At the r²SCAN+rVV10 level, ordered AgInTe₁.₅Se₀.₅ in P4̄ (treated as non-magnetic) shows a mass density of 5.91 g/cc and an E_coh of 3.09 eV/atom.
According to r²SCAN+rVV10, ordered Ge₀.₅Si₀.₅Se₂ in P4̄2m has a mass density of 4.53 g/cc, a decomposition energy ΔEd (compound minus competing phases) of 49 meV per atom and an E_coh of 3.63 eV/atom.
According to r2SCAN, V₅B₁₂ in C2/m has a mass density of 4.91 g/cc, an E_coh of 6.39 eV/atom and a DOS at the Fermi level of 0.385 per eV per atom.
According to r²SCAN+rVV10, DyAl3C3 in Pnma has a mass density of 5.33 g/cc and a decomposition energy ΔEd (compound minus competing phases) of -108 meV per atom.
At the r²SCAN+rVV10 level, FrTh₂As₃ in P3̄m1 shows a mass density of 7.62 g/cc and a decomposition energy ΔEd (compound minus competing phases) of 16 meV per atom.
At the r2SCAN level, ordered Hf₀.₂₅Zr₀.₇₅O₂ in P4̄2m shows a mass density of 7.15 g/cc, a decomposition energy ΔEd (compound minus competing phases) of 33 meV per atom and an E_coh of 7.57 eV/atom.
According to r²SCAN+rVV10, Cs₂C₁₃As₃ in P3̄ has a mass density of 2.71 g/cc, a decomposition energy ΔEd (compound minus competing phases) of 65 meV per atom, an E_coh of 6.26 eV/atom and a DOS at the Fermi level of 0.28 per eV per atom.
At the r²SCAN+rVV10 level, AgC2O2 in P21/c shows a mass density of 4.61 g/cc, a decomposition energy ΔEd (compound minus competing phases) of 432 meV per atom and an E_coh of 5.26 eV/atom.
According to r2SCAN, Mg₄TiN₄ in Cmcm has a mass density of 3.05 g/cc, a decomposition energy ΔEd (compound minus competing phases) of 123 meV per atom and an E_coh of 4.49 eV/atom.
According to r²SCAN+rVV10, BiTeSe in C2/m has a mass density of 7.21 g/cc, a decomposition energy ΔEd (compound minus competing phases) of 48 meV per atom, an E_coh of 2.86 eV/atom and a DOS at the Fermi level of 0.04 per eV per atom.
At the r²SCAN+rVV10 level, CsAlTeS in Cc shows a mass density of 3.73 g/cc, a decomposition energy ΔEd (compound minus competing phases) of 16 meV per atom and an E_coh of 3.79 eV/atom.
At the r2SCAN level, ThHfN2 in R-3m shows a mass density of 12.95 g/cc, a decomposition energy ΔEd (compound minus competing phases) of 22 meV per atom, an E_coh of 7.27 eV/atom and a DOS at the Fermi level of 0.26 per eV per atom.
At the r²SCAN+rVV10 level, Cd₃₀SiSe₃₂ in P4̄3m shows a mass density of 5.54 g/cc, a decomposition energy ΔEd (compound minus competing phases) of 34 meV per atom and an E_coh of 2.77 eV/atom.
According to r2SCAN, Mg₃(AsO₄)₂ in P2₁/c has a mass density of 3.39 g/cc, a decomposition energy ΔEd (compound minus competing phases) of 7 meV per atom and an E_coh of 4.81 eV/atom.
At the r2SCAN level, ilmenite-type LiNbO3 in R-3 shows a mass density of 4.41 g/cc and an E_coh of 6.07 eV/atom. Experiment gives LiNbO3 (R3c) a density of 4.7 g/cm³ (single crystal, Li-deficient).
According to r2SCAN, CaZr(PO₄)₂ in Pnma has a mass density of 3.48 g/cc, a decomposition energy ΔEd (compound minus competing phases) of -17 meV per atom and an E_coh of 6.18 eV/atom.
According to r2SCAN, Hf₃TaC₃N in Pm3̄m has a mass density of 13.42 g/cc, an E_coh of 8.08 eV/atom and a DOS at the Fermi level of 0.23 per eV per atom.
According to r2SCAN, Li₆Si₂O₇ in R3̄ has a mass density of 1.88 g/cc, a decomposition energy ΔEd (compound minus competing phases) of 119 meV per atom and an E_coh of 5.08 eV/atom.
According to PBEsol, RbKHf₆Ti₉C₁₂O₆ in P312 has a mass density of 7.38 g/cc, a decomposition energy ΔEd (compound minus competing phases) of 38 meV per atom and a DOS at the Fermi level of 0.10 per eV per atom.
At the PBEsol level, Sc₂Pt₂In in P4₂/mnm shows a mass density of 10.63 g/cc and a DOS at the Fermi level of 0.59 per eV per atom.
At the r2SCAN level, Fe₂Pt in I4/mmm shows a mass density of 12.83 g/cc, a decomposition energy ΔEd (compound minus competing phases) of 51 meV per atom, an E_coh of 5.20 eV/atom and a DOS at the Fermi level of 0.86 per eV per atom.
According to r2SCAN, AgAu₂Sc₆Ga₃O₁₅ in Cm has a mass density of 6.12 g/cc, a decomposition energy ΔEd (compound minus competing phases) of 12 meV per atom and an E_coh of 5.86 eV/atom.
At the r2SCAN level, Hf3Zr2N4 in C2/m shows a mass density of 10.90 g/cc, a decomposition energy ΔEd (compound minus competing phases) of 44 meV per atom, an E_coh of 7.24 eV/atom and a DOS at the Fermi level of 0.33 per eV per atom.
At the r²SCAN+rVV10 level, KSr2YTe4 in Cmmm shows a mass density of 4.68 g/cc, a decomposition energy ΔEd (compound minus competing phases) of 9 meV per atom and an E_coh of 4.23 eV/atom.